r²SCAN gives NbSc5 (Cmmm, #65) a log moment slope with log volume of 2.37 and a hydrostatic bulk modulus of 64.1 GPa.
r²SCAN predicts that CoGaY2 (Amm2, #38) has a log moment slope with log volume of 1.23 and a hydrostatic bulk modulus of 62.5 GPa.
r2SCAN+rVV10 gives Br2Cl4IrRb2 (I4/mmm, #139) a log moment slope with log volume of 0.08 and a hydrostatic bulk modulus of 20.3 GPa.
r²SCAN gives Al3ZnZr2 (P63/mmc, #194) a log moment slope with log volume of 11.1.
r²SCAN gives GaNiPt2 (I4/mmm, #139) a log moment slope with log volume of 2.08 and a hydrostatic bulk modulus of 214 GPa.
r²SCAN predicts that Cr4Ga2CN (P-3m1) has a log moment slope with log volume of 1.32 and a hydrostatic bulk modulus of 144 GPa.
r²SCAN predicts that HfMnGe (P-62m) has a log moment slope with log volume of 1.00 and a hydrostatic bulk modulus of 125 GPa.
r²SCAN predicts that CaNi12 (I4/mmm, #139) has a log moment slope with log volume of 0.81 and a hydrostatic bulk modulus of 164 GPa.
r²SCAN gives Cr2Si6V (C222, #21) a log moment slope with log volume of 1.89 and a hydrostatic bulk modulus of 202 GPa.
r²SCAN predicts that CuMnZr2 (P4/mmm, #123) has a log moment slope with log volume of 1.11 and a hydrostatic bulk modulus of 101 GPa.
r²SCAN gives AlBaSr2 (P4mm, #99) a log moment slope with log volume of -0.22 and a hydrostatic bulk modulus of 15.8 GPa.
r²SCAN predicts that MnIr2Al3 (P4/mmm) has a log moment slope with log volume of 1.57 and a hydrostatic bulk modulus of 166 GPa.